DFT results

Calculations on a LaPd4Sn2(100) slab in P4_2/mnm, no. 136 (slab thickness = 4.0 Å) with MS0 yield a calculated electronic band gap of 0.0 eV.
Calculations on TiIrP in Pnma, no. 62 with N12 yield a density of states within about 0.4 eV of the Fermi energy of 0.428 states/eV per atom.
With HSE06, we obtain for a Ta2RuPt(100) slab in I4/mmm, no. 139 (slab thickness = 8.1 Å) (remark: doubtful: it includes the strain energy of another functional's geometry) a surface energy σ of 3.1 J m-2.
Calculations on a Mg2ScSn3(010) slab in Cmmm, no. 65 (slab thickness = 14.3 Å) with PBEsol yield a surface energy σ of 0.6 J m-2.
With r2SCAN, we obtain for a CaAu2AgZn2(11-20) slab in P-3m1, no. 164 (slab thickness = 8.9 Å) (remark: doubtful) a density of states within about 0.2 eV of the Fermi energy of 0.408 states/eV per atom.
Calculations on a neutral vacant O site (site 2 of 4) in SnZrGe2O7 in C2, no. 5 (supercell of 33 atoms) with HSE06 yield a max. displacement of host atoms of 0.370 Å.
Calculations on a Cu2Zn3(100) slab in Fdd2, no. 43 (slab thickness = 6.5 Å) with HSEsol (remark: doubtful: the cells may differ in a second way, such as a distortion that only some of them made, so their differences needn't come from the stated change) yield an E_vac − E_F of 4.8 eV.
Calculations on Ru-site Lu in RuB2 in Pmmn, no. 59 (1 out of 8) with r2SCAN+SOC yield an energy of substitution of 1.8 eV.